DFT results

r²SCAN+rVV10 run on Mg3Al4As6S8Br2 (P-3m1) finished: bulk modulus B_0 = 33 GPa
r²SCAN+rVV10 run on orthorhombic CaHfO3 (Pnma) finished: bulk modulus B_0 = 174 GPa
r²SCAN+D4 run on Fr₅SbTe₄ (P1) finished: bulk modulus B_0 = 6 GPa
r2SCAN meta-GGA run on Th3Ni (Cmcm), no spin finished: bulk modulus B_0 = 68 GPa
r2SCAN meta-GGA run on KCuIr₂O₆ (P3̄1m) finished: bulk modulus B_0 = 57 GPa
r2SCAN meta-GGA run on BaPd (Cmcm) finished: bulk modulus B_0 = 34 GPa
r2SCAN meta-GGA run on HgBeTe₂ (I4̄2d) finished: bulk modulus B_0 = 49 GPa
r2SCAN meta-GGA run on Hf₂AlB₆ (P6/mmm) finished: bulk modulus B_0 = 228 GPa
r2SCAN meta-GGA run on Rb₃Mg₂Cl₇ (I4/mmm) finished: bulk modulus B_0 = 27 GPa
r2SCAN meta-GGA run on NaBC (Cmce) finished: bulk modulus B_0 = 113 GPa
r2SCAN meta-GGA run on Pt₂Au₃ (R3̄m) finished: bulk modulus B_0 = 197 GPa
r2SCAN meta-GGA run on Ti₂In₅ (P4/mbm) finished: bulk modulus B_0 = 80 GPa
r2SCAN meta-GGA run on Lu₄CoIr₃ (Im3̄m) finished: bulk modulus B_0 = 143 GPa
r²SCAN+rVV10 run on MgHgTe₂ (F4̄3m) finished: bulk modulus B_0 = 41 GPa
r2SCAN meta-GGA run on RbGa3O5 (Pbcm) finished: bulk modulus B_0 = 148 GPa
r²SCAN+rVV10 run on Ta₂SiTe₄ (P2₁/c) finished: bulk modulus B_0 = 42 GPa